First-principles data

Q: What does BEEF-vdW give for a slab model of the (001) surface of InZn2La (about 8 Å thick (on the ordered crystal's own axes))?
A: The calculated band gap is 0.00 eV.

Q: What does r2SCAN give for a Pb-on-Na substitution (Pb_{Na}) in rhombohedral AlAg2NaF6 (space group R-3) (1 in 4)?
A: The lattice constant a is 5.743 Å, the lattice constant c is 13.49 Å, the mean distance from the doped site to its 6 nearest neighbours is 2.470 Å and the change in volume per atom is 3.785 %.

Task: estimate the r2SCAN+SOC result for neutral S on the Cu site (S_{Cu}) in trigonal Cu2SrGeS4 (space group P3221) (24-atom cell, from the pure elements).
Answer: formation energy 1.73 eV

Task: estimate the PBEsol result for an O-on-N substitution (O_{N}) in tetragonal AlGaNP (space group P-4m2) (1 in 8).
Answer: density of states within about 0.4 eV of the Fermi level 0.067 states/eV per atom

Q: What does LDA give for a Rb-on-Cs substitution (Rb_{Cs}) (8-fold site) in tetragonal MnCs3H5 (space group I4/mcm) (1 in 12) (remark: doubtful: it includes the strain energy of another functional's geometry)?
A: The substitution energy is 0.15 eV.

Task: estimate the vdW-DF3-opt1 result for tetragonal Al4CoSc2Ge2 (space group I4/mmm).
Answer: density of states within about 0.4 eV of the Fermi level 0.312 states/eV per atom

Task: estimate the PBEsol result for Ru substituting for In in InGaS3 (space group P61) (1 in 6) (remark: doubtful).
Answer: net spin moment of the cell 0.129 μB and largest spin moment on one atom 0.058 μB

Task: estimate the GFN1-xTB (tight binding) result for monoclinic Al6BeP2As5 (space group C2) (middle pair) (remark: doubtful: it includes the strain energy of another functional's geometry).
Answer: interaction energy of the pair (negative for attraction) -0.002 eV

Q: What does r2SCAN+D3(BJ) give for a neutral vacant As site (Va_{As}) in tetragonal Al3AsSb2 (space group I-4m2) (54-atom cell, from the pure elements) (remark: doubtful)?
A: The formation energy is 4.28 eV.

Task: estimate the r2SCAN result for monoclinic ZrLa2MgO6 (space group P21/c) (remark: doubtful).
Answer: hole mass (harmonic mean over directions) 1.849 m_e

Task: estimate the HSE06@PBE result for the (010) facet of monoclinic KO3I (space group P21/m) (9.6 Å film).
Answer: ionization potential 7.30 eV

Q: What does HSE06 give for cubic BiSnSrBaO6 (space group F-43m) (remark: doubtful: it includes the strain energy of another functional's geometry)?
A: The formation energy is -1.98 eV/atom.

Task: estimate the HSE06 result for a neutral Ir vacancy (site 4 of 4) in ZrTa2Ir9 (space group P4/mmm) (24-atom cell, from the pure elements) (remark: doubtful: it includes the strain energy of another functional's geometry).
Answer: formation energy 3.81 eV

Q: What does AM05 give for the (010) facet of monoclinic CdK2SbH (space group P21/m) (9.6 Å film)?
A: The ionization potential is 2.96 eV.

Q: What does PBEsol give for the (101) facet of tetragonal YGeS (space group P4/nmm) (13.7 Å film)?
A: The density of states within about 0.2 eV of the Fermi level is 0.183 states/eV per atom.

Q: What does r2SCAN give for the (010) facet of orthorhombic PdNaKS2 (space group Cmc21) (5.5 Å film)?
A: The surface energy is 0.45 J/m2.

Q: What does r2SCAN give for the (100) facet of tetragonal ZnCu2Sr2O2S2 (space group I4/mmm) (6.0 Å film)?
A: The ionization potential is 3.76 eV.

Q: What does PBEsol give for the (110) surface of MnFe3 (space group P4/mmm) (5.9 Å film) (remark: doubtful)?
A: The density of states within about 0.2 eV of the Fermi level is 0.959 states/eV per atom, the spin polarisation near the Fermi level is -25.62 % and the largest spin moment on one atom is 2.678 μB.

Task: estimate the r2SCAN result for a Zr-on-Hf substitution (Zr_{Hf}) (11-fold site) in hexagonal Hf2Ge (space group P-62m) (1 in 18).
Answer: lattice constant a 7.346 Å, lattice constant c 3.748 Å, mean distance from the doped site to its 11 nearest neighbours 3.069 Å and change in volume per atom 0.243 %

Task: estimate the PBEsol result for a Bi-on-Sb substitution (Bi_{Sb}) (site 2 of 3) in monoclinic Al4B2As3Sb3 (space group Cm) (1 in 9) (remark: doubtful: it relaxed to a cell whose proportions differ from the given one's by over 8%).
Answer: substitution energy 0.71 eV

Task: estimate the HSE06 result for the (110) surface of InGeI3 (space group Cmcm) (16.5 Å film).
Answer: mean distance to the nearest neighbour 2.925 Å, distance between the film's outermost nuclei 15.81 Å and shortest distance between two atoms 2.725 Å

Task: estimate the HISS result for rhombohedral titanium monofluoride (TiF) (space group R-3m).
Answer: density of states within about 0.2 eV of the Fermi level 0.233 states/eV per atom and mean Fermi velocity 1.414 10⁵ m/s

Q: What does PBEsol give for Sn3Ge5C2 (space group Imm2)?
A: The volume is 21.0 Å³/atom.

Q: What does r2SCAN give for tetragonal PdMoHf2 (space group P4/mmm)?
A: The formation energy is -0.46 eV/atom.